Computed values

* monoclinic La₄Ru₄AlGa (space group C2): MACE-MPA-0 (machine-learned potential) shear modulus (VRH average) 19.43 GPa, Young's modulus E in the Hill approximation 54.20 GPa, highest phonon frequency at q = 0 for the cell used in the calculation 306.4 cm⁻¹, mixing energy relative to La₂Ru₂Al and La₂Ru₂Ga in the C2/c structure -1.387 meV per atom, ν (Hill average) 0.395, longitudinal acoustic velocity (polycrystalline average) 3.756 km/s
* monoclinic Bi₃SbO₂S₄ (space group Cm): MACE-MPA-0 (machine-learned potential) (remark: doubtful: it relaxed to a cell whose proportions differ from the given one's by over 8%) shear modulus (VRH average) 15.95 GPa, Young's modulus E in the Hill approximation 41.19 GPa, highest phonon frequency at q = 0 for the cell used in the calculation 529.6 cm⁻¹, ν (Hill average) 0.291, longitudinal acoustic velocity (polycrystalline average) 2.910 km/s, v_t (polycrystal) 1.579 km/s
* trigonal TiV₃C₂P₂ (space group P3m1): PET-MAD-S 1.6 (machine-learned potential) shear modulus (VRH average) 146.4 GPa, Young's modulus E in the Hill approximation 356.5 GPa, elastic constant C11 351.4 GPa, elastic constant C12 117.6 GPa, elastic constant C13 139.4 GPa, elastic constant C33 409.0 GPa
* orthorhombic Zr₂MoSi₆ (space group C222): PET-OMat-S (machine-learned potential) shear modulus (VRH average) 100.6 GPa, Young's modulus E in the Hill approximation 243.6 GPa, ν (Hill average) 0.211, longitudinal acoustic velocity (polycrystalline average) 7.188 km/s, v_t (polycrystal) 4.351 km/s, Debye characteristic temperature from elastic data 574.0 K
* orthorhombic CoCuAgAl₂ (space group Cmcm): EAM (force field) shear modulus (VRH average) 38.33 GPa, Young's modulus E in the Hill approximation 103.7 GPa, highest phonon frequency at q = 0 for the cell used in the calculation 293.6 cm⁻¹, mixing energy relative to CoCu₂Al₂ and CoAg₂Al₂ in the I4/mmm structure 11.56 meV per atom, ν (Hill average) 0.352, longitudinal acoustic velocity (polycrystalline average) 5.130 km/s
* Tl3Al3Se4Te2 (space group Cm): PET-OMAD-S+D3(BJ) (machine-learned potential) shear modulus (VRH average) 16.25 GPa, Young's modulus E in the Hill approximation 41.90 GPa, highest phonon frequency at q = 0 for the cell used in the calculation 424.0 cm⁻¹, ν (Hill average) 0.290
* triclinic CdZn₂HgS₃Se (space group P1): Stillinger-Weber (force field) shear modulus (VRH average) 29.58 GPa, Young's modulus E in the Hill approximation 77.96 GPa, highest phonon frequency at q = 0 for the cell used in the calculation 433.2 cm⁻¹, mixing energy relative to CdZn₃S₃Se and CdHg₃S₃Se in the Cm structure 9.650 meV per atom, ν (Hill average) 0.318, longitudinal acoustic velocity (polycrystalline average) 4.451 km/s
* trigonal Na₂ThAs₂ (space group P-3m1): GGA-PBEsol shear modulus (VRH average) 27.80 GPa, Young's modulus E in the Hill approximation 69.10 GPa, elastic constant C11 95.94 GPa, elastic constant C12 29.07 GPa, elastic constant C13 27.54 GPa
* monoclinic Ag₄MnCoAl₂S₈ (space group C2): MACE-MPA-0 (machine-learned potential) shear modulus (VRH average) 13.04 GPa, Young's modulus E in the Hill approximation 36.48 GPa, highest phonon frequency at q = 0 for the cell used in the calculation 389.9 cm⁻¹, mixing energy relative to Ag₂MnAlS₄ and Ag₂CoAlS₄ in the I-4 structure 1.168 meV per atom, ν (Hill average) 0.399, longitudinal acoustic velocity (polycrystalline average) 4.328 km/s
* orthorhombic Y₄Al₅Zn (space group Amm2): PET-MAD-S 1.6 (machine-learned potential) shear modulus (VRH average) 41.29 GPa, Young's modulus E in the Hill approximation 100.9 GPa, highest phonon frequency at q = 0 for the cell used in the calculation 374.6 cm⁻¹, mixing energy relative to Y₂Al₃ and Y₂Zn₃ in the Cmcm structure -8.835 meV per atom, ν (Hill average) 0.222, longitudinal acoustic velocity (polycrystalline average) 5.304 km/s
* cubic Fr₂KYBr₆ (space group Fm-3m): PET-MAD-S 1.6+D3(BJ) (machine-learned potential) shear modulus (VRH average) 6.68 GPa, Young's modulus E in the Hill approximation 17.32 GPa, elastic constant C11 34.66 GPa, elastic constant C12 3.84 GPa, elastic constant C44 3.52 GPa, ν (Hill average) 0.295
* MgCdTe2 (space group Cm): MACE-MPA-0+D3(BJ) (machine-learned potential) shear modulus (VRH average) 11.26 GPa, Young's modulus E in the Hill approximation 30.82 GPa, ν (Hill average) 0.369, longitudinal acoustic velocity (polycrystalline average) 3.372 km/s, v_t (polycrystal) 1.535 km/s, Debye characteristic temperature from elastic data 158.9 K
* orthorhombic RbAgZnS₂ (space group Cmme): PET-MAD-S 1.6 (machine-learned potential) shear modulus (VRH average) 8.21 GPa, Young's modulus E in the Hill approximation 22.00 GPa, ν (Hill average) 0.340, longitudinal acoustic velocity (polycrystalline average) 2.833 km/s, v_t (polycrystal) 1.394 km/s, Debye characteristic temperature from elastic data 158.6 K
* tetragonal Ir₃ZnGa₂ (space group P4/mmm): PET-MAD-S 1.6 (machine-learned potential) shear modulus (VRH average) 98.00 GPa, Young's modulus E in the Hill approximation 255.1 GPa, elastic constant C11 351.8 GPa, elastic constant C12 149.1 GPa, elastic constant C13 144.5 GPa, elastic constant C33 346.1 GPa
* triclinic Cu₂HPS₄ (space group P1): r²SCAN shear modulus (VRH average) 28.89 GPa, Young's modulus E in the Hill approximation 72.57 GPa, ν (Hill average) 0.256, longitudinal acoustic velocity (polycrystalline average) 5.000 km/s, v_t (polycrystal) 2.863 km/s, Debye characteristic temperature from elastic data 368.9 K
* monoclinic Ni₄Cu (space group C2/m): EAM (force field) shear modulus (VRH average) 82.69 GPa, Young's modulus E in the Hill approximation 213.5 GPa, ν (Hill average) 0.291, longitudinal acoustic velocity (polycrystalline average) 5.599 km/s, v_t (polycrystal) 3.040 km/s, Debye characteristic temperature from elastic data 453.1 K
* hexagonal Ca₃RhGa₃Ge₂ (space group P-62m): PET-OMAD-S (machine-learned potential) shear modulus (VRH average) 45.14 GPa, Young's modulus E in the Hill approximation 111.0 GPa, elastic constant C11 112.1 GPa, elastic constant C12 32.37 GPa, elastic constant C13 51.26 GPa, elastic constant C33 127.5 GPa
* monoclinic Sc₆Hf₃TiN₈ (space group Cm): MACE-MPA-0 (machine-learned potential) shear modulus (VRH average) 83.53 GPa, Young's modulus E in the Hill approximation 213.9 GPa, highest phonon frequency at q = 0 for the cell used in the calculation 558.8 cm⁻¹, mixing energy relative to Sc₃Hf₂N₄ and Sc₃Ti₂N₄ in the R-3m structure 2.163 meV per atom, ν (Hill average) 0.281, longitudinal acoustic velocity (polycrystalline average) 6.264 km/s
* tetragonal Zr₃Sb₄ (space group I4/mmm): PET-MAD-S 1.6 (machine-learned potential) shear modulus (VRH average) 43.82 GPa, Young's modulus E in the Hill approximation 107.6 GPa, elastic constant C11 111.0 GPa, elastic constant C12 75.75 GPa, elastic constant C13 33.15 GPa, elastic constant C33 99.37 GPa
* InAlPSb (space group P2221): PET-OMat-S (machine-learned potential) shear modulus (VRH average) 28.19 GPa, Young's modulus E in the Hill approximation 71.81 GPa, ν (Hill average) 0.274, H_V (empirical estimate) 4.257 GPa
* triclinic FePdNi₂Pt (space group P1): PET-OMat-S (machine-learned potential) shear modulus (VRH average) 71.82 GPa, Young's modulus E in the Hill approximation 187.4 GPa, highest phonon frequency at q = 0 for the cell used in the calculation 253.4 cm⁻¹, mixing energy relative to FePdNi₃ and FePdPt₃ in the P-1 structure -24.76 meV per atom, ν (Hill average) 0.304, longitudinal acoustic velocity (polycrystalline average) 4.596 km/s
* K2HgSeTe (space group P21/m): MACE-MPA-0 (machine-learned potential) shear modulus (VRH average) 6.65 GPa, Young's modulus E in the Hill approximation 17.13 GPa, ν (Hill average) 0.288, longitudinal acoustic velocity (polycrystalline average) 2.331 km/s, v_t (polycrystal) 1.272 km/s, Debye characteristic temperature from elastic data 124.3 K
* Co3Cu (space group P-6m2): EAM (force field) shear modulus (VRH average) 63.87 GPa, Young's modulus E in the Hill approximation 169.5 GPa, elastic constant C11 250.1 GPa, elastic constant C12 138.6 GPa, elastic constant C13 95.26 GPa, elastic constant C33 308.2 GPa
* Cu2O3 (space group Fdd2): SevenNet-l3i5 (machine-learned potential) shear modulus (VRH average) 37.82 GPa, Young's modulus E in the Hill approximation 98.78 GPa, ν (Hill average) 0.306, longitudinal acoustic velocity (polycrystalline average) 4.926 km/s, v_t (polycrystal) 2.605 km/s, Debye characteristic temperature from elastic data 396.7 K